First-principles data

- clean Mo(110) surface, surface Mo atom (bonded to 10 Mo, and to F of the adsorbate; 0.1 Å above the adsorbate-free surface's top heavy atom; one of 5 alike) beside intact adsorbed WF6, 0.89 nm⁻² coverage: r²SCAN on r²SCAN+rVV10 geometries (remark: partly dissociated, with a bond stretched by over 18%; at best metastable, as a reacted form is lower) ground-state QTAIM charge of Mo 0.23 e, Bader atomic charge q(Mo) in the core-hole final state, hole charge counted -0.21 e, initial-state Mo 3d5/2 CLS range over like atoms (max − min) 0.05 eV
- bond cleavage in adsorbed SiI$_2$N(C(CH$_3$)(NCH(CH$_3$)$_2$))(CH(CH$_3$)$_2$) yielding the adsorbates iPr-amd and SiI$_2$ on silicon-terminated CoSi$_2$(111), iPr-amd: N,N'-diisopropylacetamidinate: r²SCAN+rVV10//rev-vdW-DF2 (remark: not checked against measurements) reaction energy for separately adsorbed reactants and products -0.42 eV
- gas-phase reaction Al(CH3CH(CH3)O)(CH3)2 + Si(OH)(OSiH3)3 → Al(OSi(OSiH3)3)(CH3CH(CH3)O)(CH3) + CH4, second reactant: a molecular model of a lone silanol; surface modeled: silica: transition-state theory with Eckart tunneling on ωB97M-V//ωB97X-D3(BJ) (remark: not checked against measurements; overstated, as the saddle lies below the reactants) base-10 logarithm of the limiting high-pressure rate constant k$_∞$ in cm³ molecule⁻¹ s⁻¹ at 100 °C -14.1, base-10 logarithm of the limiting high-pressure rate constant k$_∞$ in cm³ molecule⁻¹ s⁻¹ at 200 °C -15.0, base-10 logarithm of the limiting high-pressure rate constant k$_∞$ in cm³ molecule⁻¹ s⁻¹ at 300 °C -15.6, base-10 logarithm of the limiting high-pressure rate constant k$_∞$ in cm³ molecule⁻¹ s⁻¹ at 400 °C -16.0
- Mo-site Al in free-standing 2H-MoSe$_2$ single layer: rev-vdW-DF2 (remark: such values missed their lab check) charge-state transition level (+/0) referenced to the VBM -0.11 eV, charge-state transition level (+/0) under the CBM 1.60 eV, vacuum-aligned ε(+1/0) -5.64 eV, charge-state transition level (0/-) referenced to the VBM 0.83 eV, charge-state transition level (0/-) under the CBM 0.67 eV, vacuum-aligned ε(0/-1) -4.71 eV
- CH$_3$N(CH$_2$)CHC(CH$_2$)O* + O* -> CH$_2$N(CH$_2$)CHC(CH$_2$)O* + OH* on Cu (111): rev-vdW-DF2 (remark: this method missed its lab check) E$_a$ relative to separately adsorbed reactants 0.54 eV
- 4H-silicon carbide, substitutional Ge on the Si site adjacent to interstitial H ($\mathrm{Ge_{Si}}$–$\mathrm{H_{i}}$), 4H polytype, charge 0, spin 1/2, on the quasi-cubic site of Si, about Cs symmetry, nucleus: Si with 4 C at 1.88 to 1.89 Å, 3.95 Å from the atom with the most spin: DD-PBE0 on HSE06 geometries (remark: this charge is never the stable one) spin density integrated over the atom's Voronoi cell 0.018 electrons
- two-atom system of uncharged Cu and Rb in free space, lowest-energy state found, with respect to the isolated atoms: scalar-relativistic CCSD(T) (remark: not checked against measurements) two-body interaction energy at 2.4 Å separation -0.997 eV
- am-InGaZnO$_4$, O vacancy (charge +1; the missing O was bonded to 2 In, 1 Ga and 1 Zn; nearest metals In at 2.0 Å, Zn at 2.2 Å, Ga at 2.3 Å, In at 2.8 Å and Zn at 3.2 Å): DFT-r2SCAN (remark: not checked against measurements; a learned potential made the glass; it may ionize in a larger cell; this form is never the stable one in HSE06) rms EPR linewidth ΔB$_{rms}$ (whole pattern, In, Ga and H hyperfine structure) 311.6 mT, residual In, Ga and H hyperfine-induced ESR width without the dominant nucleus (SD of the full spectrum about its centre) 15.1 mT, spin-density participation ratio normalised to a cell of about 170 atoms 0.057
- beta-gallium oxide (space group C2/m, no. 12), substitutional Hg on the Ga site ($\mathrm{Hg_{Ga}}$), Ga site with 6 O ligands, mean bond length 2.00 Å, net spin moment 1 μB when the charge is 0 and 0 μB when it is -1: DD-r²SCAN (remark: such barriers missed their lab check, and real ones can be far lower) classical activation energy for electron capture at charge 0, from the CC diagram 1.06 eV, Marcus-theory energy barrier to electron capture, initial charge 0 1.24 eV
- gas-phase dissociation ZrCl3(Me-amd) → ZrCl3 + Me-amd, Me-amd: N,N'-dimethylacetamidinato: B2GP-PLYP-D3(BJ)//ωB97X-D3(BJ) (remark: not checked against measurements) 0 K bond dissociation energy 5.01 eV
- cubic yttrium oxide (space group Ia-3, no. 206), vacant Y site ($\mathrm{Va_{Y}}$), q = -3, Y site (6 × O, 2.28 Å): DFT-r2SCAN (remark: such values missed their lab check) O 1s binding-energy shift from the defect-free crystal in the initial-state approximation (average of 6 atoms 2.6 Å from the defect center) -1.46 eV
- am-In$_2$O$_3$, O atom (bonded to 4 In at 2.18 to 2.22 Å), defect-free quenched configuration #1: DFT-r2SCAN (remark: such values missed their lab check; a learned potential made the glass; the sign means little, as η is near 1) ¹⁷O quadrupolar coupling constant C_Q -1.75 MHz, quadrupole asymmetry parameter η 0.99
- two-atom system of uncharged Cs and La in free space, lowest-energy state found, with respect to the isolated atoms: scalar-relativistic MP2 (remark: not checked against measurements) two-body interaction energy at 1.5 Å separation 68.63 eV, two-body interaction energy at 1.6 Å separation 48.77 eV, two-body interaction energy at 1.8 Å separation 25.25 eV, two-body interaction energy at 2 Å separation 12.95 eV, two-body interaction energy at 2.2 Å separation 6.368 eV, two-body interaction energy at 2.4 Å separation 2.925 eV
- Hf-doped BaTiO$_3$ perovskite (7 Hf replacing Ti per 8 f.u.), one special quasirandom structure relaxed to zero stress, space group P4/m, pseudocubic a ≤ b ≤ c: DFT-PBEsol (remark: the same calculation in r2SCAN+rVV10 missed its lab check; its symmetry isn't settled) frequency of the soft mode polarized along a 45 1/cm, soft-mode frequency along the b axis 45 1/cm, soft-mode frequency ω$_s$ in the c direction 45 1/cm, fraction of the a-axis ionic permittivity due to the soft mode 0.86, relative contribution of the soft mode to the lattice dielectric constant along b 0.86, Δε$_{soft}$/ε$_{ion}$ along c 0.86
- clean Ru(0001) surface, band of the in-plane vibration of H bonded to three Ru (the lower in wavenumber of 2 such; one mode per cell) at the reacting site before the step Me* + H* → CH4 (earlier: CH4 dissociates at a bond to H), cell area 1.0 nm²: rev-vdW-DF2 (remark: such values missed their lab check in r2SCAN+rVV10) harmonic frequency ω 709 1/cm
- gaseous ZnEt(CF3)⁻, doublet, anion of: ethyl(trifluoromethyl)zinc: ωB97X-D3(BJ) vibrational zero-point energy 2.059 eV
- gaseous BMe3(PH3), name: trimethyl(phosphine)boron: ωB97M-V//ωB97X-D3(BJ) (remark: not checked against measurements; the ion is at best metastable; a dipole-bound anion wouldn't show in this basis) adiabatic electron affinity (AEA) with the anion as a loose complex of fragments -0.07 eV
- gas-phase reaction Li(guan) → Li + guan, guan: N,N'-diisopropyl-2-dimethylamidoguanidinato: a collision-limit estimate on PBE0-D3(BJ) (remark: not checked against measurements) upper bound on log10(k∞/s⁻¹) at 200 °C -20.9, upper bound on log10(k∞/s⁻¹) at 300 °C -14.3, upper bound on log10(k∞/s⁻¹) at 400 °C -9.7
- otherwise H-terminated GaN(0001) with one In atom substituted at the nearest equivalent top-layer site not bonded to the reaction site, reaction NH2* + H* → NH3(g) (recombinative desorption) at two neighbouring top atoms (Ga-NH2 and Ga-H), θ_H = 0.75 ML, cell area 1.05 nm²: r²SCAN+rVV10 R(N-H) in the transition-state geometry, new bond 1.41 Å, TS bond length of the Ga–H bond that is cleaved 1.82 Å, TS bond length of the Ga–N bond that is cleaved 1.94 Å, lower bound on the magnitude of the imaginary frequency at the transition state 1206 1/cm
- Si-substituted Al$_{0.75}$Sc$_{0.25}$N in the rocksalt structure (cation-site occupancy: 6.25% Si, 2.08% compensating vacancies), stress-free, Al$_{32}$Sc$_{12}$Si$_3$N$_{48}$ SQS supercell, one configuration: r²SCAN+rVV10 effective coordination number of Al 5.8, average bond length l$_{av}$ of Al 2.049 Å, effective coordination number of Sc 5.9, average bond length l$_{av}$ of Sc 2.151 Å, effective coordination number of Si 5.5, average bond length l$_{av}$ of Si 1.934 Å
- Ca/V co-substituted wurtzite AlN with cation-site fractions of 33.3% Ca and 16.7% V, stress-free, Al$_{24}$Ca$_{16}$V$_8$N$_{48}$ SQS supercell, one configuration: r²SCAN+rVV10 (remark: the same calculation in HSE06 missed its lab check) computed bandgap (counting any defect levels) 0.9 eV
- diamond cubic silicon, substitutional C atom adjacent to interstitial Ni ($\mathrm{C_{Si}}$–$\mathrm{Ni_{i}}$), charge 0, atom: C with 4 Si at 2.00 to 2.02 Å, part of the defect: r²SCAN ΔSCF (remark: such values missed their lab check; one k-point can split like atoms by about 0.3 eV) C 1s core-level binding energy shift relative to substitutional C on the Si site in charge state 0 -0.14 eV, initial-state C 1s binding-energy shift with respect to the C_Si defect with charge 0 -0.14 eV, core-hole screening contribution to the C 1s binding-energy shift with respect to substitutional C_Si with charge 0 0.00 eV
- the reaction CN* → C* + N* on Al-terminated θ-CuAl2(001): optB88-vdW//rev-vdW-DF2 (remark: not checked against measurements; the surface itself rearranges) reaction energy for separately adsorbed reactants and products -0.94 eV
- gas-phase reaction W(PF3)5 → W(PF3)4 + PF3: a collision-limit estimate on r²SCAN-D4//PBE0-D3(BJ) (remark: not checked against measurements) upper bound on log10(k∞/s⁻¹) at 200 °C -3.7, upper bound on log10(k∞/s⁻¹) at 300 °C 0.1, upper bound on log10(k∞/s⁻¹) at 400 °C 2.8